formula  system  theory  remark  energy of the transition state relative to the gas-phase reactant [eV]
the reaction SiCl3N(C(CH3)(NCH3))(CH3)* → Me-amd* + SiCl3* on Ni/Si-terminated NiSi(010) (axes b < a < c)  Me-amd: N,N'-dimethylacetamidinate  r2SCAN+rVV10//rev-vdW-DF2  the same calculation in rev-vdW-DF2 missed its lab check; the saddle is mainly another motion than the bond's breaking  -0.78
SiCl4* → SiCl3* + Cl* on Co/Si-terminated CoSi(100) with 1.9 (Cp) per nm² already adsorbed  1.56 nm² cell  RPBE//rev-vdW-DF2  any barrier to entering the layer is left out; DFT didn't follow the whole path  1.00
reaction Co(tmeda)Cl2* → Co(CH3N(CH2)CH2CH2N(CH3)CH3)Cl2* + H* on Si-terminated CoSi2(111) precovered with 2.7 N(CH3)2 per nm²  1.49 nm² cell, tmeda: tetramethylethylenediamine  r2SCAN+rVV10//rev-vdW-DF2  the same calculation in rev-vdW-DF2 missed its lab check on clean surfaces' barriers; further bonds break past the saddle  0.35
elementary step Rh(MeNC(Me)NMe)(CO)2* → Rh(CH3NC(CH3)NCH2)(CO)2* + H* on an Al-precovered (11.4 nm⁻²) Rh(111) slab  1.57 nm² cell, Me-amd: N,N'-dimethylacetamidinate  RPBE//rev-vdW-DF2  the layer has a lower arrangement that the search missed; the surface itself rearranges; the search may have missed a lower arrangement of the layer  -0.84